First-principles data

When NiPtZn2 [Fm-3m] is calculated with r²SCAN, the N(EF) including spin-orbit coupling is 0.39 per eV per atom and the SOC-corrected cohesive energy is 3.57 eV per atom.
We ran r²SCAN on FKNb2O6Sr [Immm] and found that its main component Vzz of the EFG tensor at K is -2.32 ×10²¹ V/m², its (Vxx − Vyy)/Vzz at the K site is 0.10, its magnitude of CQ(K) is 3.38 MHz, its highest pure quadrupole resonance frequency of potassium is 1.69 MHz, its main component Vzz of the EFG tensor at Nb is 6.10 ×10²¹ V/m² and its (Vxx − Vyy)/Vzz at the Nb site is 0.21.
When B4MoTa2Ti3 [Amm2] is calculated with r²SCAN, the imaginary part of the dielectric constant due to interband transitions at 0.5 eV is 60, the imaginary part of the dielectric constant due to interband transitions at 0.75 eV is 36, the imaginary part of the dielectric constant due to interband transitions at 1 eV is 24, the imaginary part of the dielectric constant due to interband transitions at 1.25 eV is 21, the imaginary part of the dielectric constant due to interband transitions at 1.5 eV is 21 and the imaginary part of the dielectric constant due to interband transitions at 2 eV is 25.
When S2Se2Sn3 [C2/m] is calculated with r²SCAN+rVV10, the rigidity modulus is 8.9 GPa, the modulus of elasticity in tension is 23.5 GPa, the Poisson's ratio ν is 0.33, the density is 4.92 g/cm³, the K is 20.9 GPa and the universal elastic anisotropy (AU) is 8.4.
When Ca3Pt4Ga2 [C2/m] is calculated with r²SCAN, the CIELAB lightness L* is 76, the a* is 2, the CIELAB yellow-blue coordinate b* is 4 and the C*ab is 4.
When LaY2Ga6 [P6/mmm] is calculated with r²SCAN, the CIELAB lightness L* is 74, the a* is 6, the CIELAB yellow-blue coordinate b* is 5 and the C*ab is 8.
When AsHfSb [P4/nmm] is calculated with r²SCAN, the density of electronic states at εF is 0.43 per eV per atom.
When AcCrO6U [P-31c] is calculated with r²SCAN+U, the net spin moment is 0.00 μB/atom.